DFT results

compound  symmetry  method  result  observed
V6GaSn  Pmna  PBE  E_form -0.12 eV atom⁻¹  -
Lu2Ni6B  Fm-3m  PBE  volume 13.0 Å³/atom  -
Cr5Ge3  I4/mcm  r2SCAN  site magnetic moment (max.) 3.04 μB; saturation magnetisation μ_0M_s 0.00 T; magnitude of the spin polarisation P at the Fermi energy 0.0 %  -
KNaAg3F5  I4mm  r2SCAN+U  magnetic moment per atom 0.00 Bohr magnetons per atom  -
CuW3TeI5  P-1  r2SCAN+rVV10  density 7.76 g/cm3; E_compound − E_competing phases 27 meV/atom; cohesive energy (E_coh) 4.07 eV atom⁻¹  -
SrCu2  P6/mmm  r2SCAN  bulk modulus B 51 GPa  -
C15 YbIr2  -  r2SCAN  density 17.57 g/cm3; E_compound − E_competing phases -186 meV/atom; cohesive energy (E_coh) 6.16 eV atom⁻¹; electronic DOS g(EF) 1.95 per eV per atom  -
sodium fluoborate (NaBF4)  P2_12_12_1  r2SCAN  density 2.64 g/cm3; E_compound − E_competing phases 8 meV/atom; cohesive energy (E_coh) 4.97 eV atom⁻¹  NaBF4 (orthorhombic, Cmcm): density 2.47 g/cm³